[optB88-vdW//rev-vdW-DF2] cyclo[CH(O)CHCHCH2CHCH]* → cyclo[CH(O)CHCHCHCHCH]* + H* on Rh(100) (remark: not checked against measurements): reaction energy at infinite separation of the adsorbed species = -0.34 eV